{"formula": "SnO2 (tetragonal, P42/mnm) with 3.12% S occupancy of the O site (1.7×10²¹ cm⁻³)", "case": "periodic array of neutral dopants, at the undoped r2SCAN lattice, site symmetry m, no spin-orbit coupling", "xc": "LAK on r2SCAN geometries", "remark": "not checked against measurements; another form is close in energy, and other methods may prefer it", "CBM energy of the doped crystal relative to the pristine CBM, after alignment at the host cores [eV]": 0.168, "spectral weight PKm(k) of the conduction band edge state [%]": 96, "percentage contribution of sulfur to the conduction band minimum (CBM) [%]": 2.2}
{"formula": "electron-induced dipolar dissociation of gaseous Se(SH)2 into Se(SH)⁺ and SH⁻", "xc": "r2SCAN-D4//ωB97X-D3(BJ)", "remark": "not checked against measurements; a ground state's spin is unsure", "0 K thermochemical limit for the reaction [eV]": 8.95}
{"formula": "low-density a-InGaZnO4 model with ρ = 5.24 g·cm⁻³", "case": "In atom (neighbours O at 2.12, 2.13, 2.20, 2.22, 2.24 and 2.40 Å; nearest metal Zn at 3.06 Å; 4.86 Å from the defect) at an O vacancy (charge +1; the missing O was bonded to 2 In and 1 Zn; nearest metals In at 2.0 Å, In at 2.0 Å, Zn at 2.2 Å, Zn at 3.1 Å and Ga at 3.1 Å)", "xc": "r²SCAN", "remark": "not checked against measurements; a learned potential made the glass; this method's Ga and In couplings were 30 to 70% too small in two measured radicals; the isotropic part lacks core polarization; this form is never the stable one in HSE06", "A_iso(¹¹⁵In) [MHz]": 110, "smallest-magnitude eigenvalue of the In-115 hyperfine matrix [MHz]": 108, "¹¹⁵In hyperfine coupling tensor principal component (intermediate in magnitude) [MHz]": 109, "¹¹⁵In hyperfine interaction along the principal axis of strongest coupling [MHz]": 113}
{"formula": "Si(111), with one H on each top Si atom", "case": "etch step (*Si)SiH(OH)2 → *SiH + Si(OH)2(g) (Si(OH)2 leaving), 1.15 nm² cell", "xc": "rev-vdW-DF2//r2SCAN+rVV10", "remark": "r2SCAN+rVV10 missed its lab check on barriers", "forward activation energy [eV]": 2.01, "reverse barrier from the adsorbed products [eV]": 0.70}